Calculated properties

DFT (LDA) gives A15 Mo3Al in Pm-3n a N(E) within ~0.4 eV of EF of 0.421 states/eV per atom.
DFT-r2SCAN gives HfZrAuCu in Cmm2 a N(E) within ~0.4 eV of EF of 0.506 states/eV per atom and a highest zone-center phonon frequency of the computed cell of 205.1 cm-1.
DFT-HSE06 gives NbNi3 in Fmmm a N(E) within ~0.4 eV of EF of 0.287 states/eV per atom and a highest zone-center phonon frequency of the computed cell of 263.9 cm-1.
DFT-r2SCAN predicts that Y6Mg2AlIn3 in I4mm has a N(E) within ~0.4 eV of EF of 0.597 states/eV per atom.
DFT-PBEsol predicts that SnGeC4 in P3m1 has a N(E) within ~0.4 eV of EF of 0.175 states/eV per atom.
r2SCAN+D3(BJ) predicts that Li3MgZn6Al2 in R3m has a N(E) within ~0.4 eV of EF of 0.218 states/eV per atom.
DFT-r2SCAN predicts that ordered Ta0.5Nb0.5PtPd4 in No. 12 (under uniaxial strain of +4.5% in the [100] direction) has a N(E) within ~0.4 eV of EF of 0.583 states/eV per atom, a strain energy of 15.48 meV atom⁻¹ and a uniaxial tensile stress (negative in compression) of 7.416 GPa.
DFT-PBEsol gives fcc lanthanum metal a N(E) within ~0.4 eV of EF of 1.640 states/eV per atom.